Computed values

Calculations on N on O's site next to interstitial Li in alpha-quartz SiO2 (P3221) with PBE0 yield a pairing energy for (N_O-Li_i)^• formed from N_O^× + Li_i^• (positive = bound) of 0.14 eV and a pairing energy for (N_O-Li_i)^× formed from N_O′ + Li_i^• (positive = bound) of 1.57 eV.

Calculations on the (001) surface of YSc (Pmma) (ending in Y over Sc) with DFT-r2SCAN yield an atom-projected moment m of the Y atoms closest to the surface of 0.20 Bohr magnetons and an atom-projected moment m of the Sc atoms closest to the surface of 0.36 Bohr magnetons.

Calculations on Fe diffusing interstitially in ordered crystalline IGZO (q=+2, unpaired electrons: 4) with DFT-r2SCAN yield a migration barrier along [0 1 0] of 0.64 eV, an upper limit on E_mig for (0 0 1) in-plane diffusion of 0.77 eV and an upper limit of the migration energy for three-dimensional diffusion of 3.56 eV.

Calculations on N_O in V2WO8 (Cm) (at (0.9, 0, 0.11), Wyckoff 2a) with r2SCAN with HSE06 band edges yield an emission bandwidth at 300 K for hole capture by a center of charge -1 of 0.60 eV.

Calculations on Mg_Lu in Lu3B5O12 (Pmna) (Wyck. 8i, x/a = 0.14, y/b = 0.0, z/c = 0.31) with r2SCAN with HSE06 band edges (remark: further charges may be stable) yield a no. of unpaired electrons for defect charge 0 of 1 and a no. of unpaired electrons for defect charge -1 of 0.00.

Calculations on the (001) MgCdSe2 surface (P-4m2) (outermost layer half a layer of Cd, subsurface Se) with r2SCAN+rVV10 yield an average surface stress (fxx + fyy)/2 (positive in tension) of -0.1 N/m.

Calculations on H_i in LiGaSi2O6 (C2/c) (at the defect's most favorable μ limit) with r2SCAN with HSE06 band edges (remark: The perfect crystal gains by a distortion that a defect or a carrier set off in another calculation, so it is probably unstable at 0 K, and these numbers are for the undistorted form) yield a formation energy with the Fermi level at midgap of 0.89 eV.

Calculations on Sb_Se in Rb2Se2 (P-62m) (4h position, fractional coordinates 1/3, 2/3, 0.2) with DFT-HSE06 yield a (+/0) defect level above the top of the valence band of 0.81 eV, a (+/0) defect level below the bottom of the conduction band of 1.07 eV, a (0/-) defect level above the top of the valence band of 1.71 eV and a (0/-) defect level below the bottom of the conduction band of 0.16 eV.

Calculations on the (10-10) hexagonal perovskite Ba3NiIr2O9 surface (outermost layer half a layer of Ba2Ni2, subsurface O) with DFT-r2SCAN yield an E_surf of 0.75 J/m^2.

Calculations on O vacancy in Ca2Al2O5 (Fmmm) (site 8f at 0.25 0.25 0.25) with r2SCAN with HSE06 band edges (remark: further charges may be stable) yield a (2+/+) defect level above the top of the valence band of 2.94 eV, a (2+/+) defect level below the bottom of the conduction band of 2.22 eV, a (+/0) defect level above the top of the valence band of 3.77 eV and a (+/0) defect level below the bottom of the conduction band of 1.39 eV.

Calculations on the (10-10) BaMn2F6 surface (P-31m) (outermost layer half a layer of BaF2, subsurface Mn) with r2SCAN+U yield an occupied surface-state energy relative to the VBM of 0.17 eV and an average surface stress (fxx + fyy)/2 (positive in tension) of 0.0 N/m.

With r2SCAN+rVV10 with HSE06 band edges, we obtain for Mg_Al in copper(I) tetrabromoaluminate (P-42c) (host decomposition products as atomic reservoirs) (remark: further charges may be stable) a formation energy with the Fermi level at midgap of 0.37 eV.